| compound | space group | system | method | remark | result |
|---|---|---|---|---|---|
| Ag3Zn | Pm-3m | - | PW91 | doubtful | electronic density of states near the Fermi level (within about 0.2 eV) 0.278 states/eV per atom; average electron speed at the Fermi level 11.70 10⁵ m/s |
| niobium phosphide | P-6m2 | +1.5% (0001) biaxial strain, out-of-plane dimension fixed | PBEsol | - | electronic density of states near the Fermi level (within about 0.2 eV) 0.275 states/eV per atom; average electron speed at the Fermi level 3.172 10⁵ m/s; E_strain 8.163 meV atom⁻¹; average in-plane stress (σxx + σyy)/2 (tensile > 0) 5.637 GPa |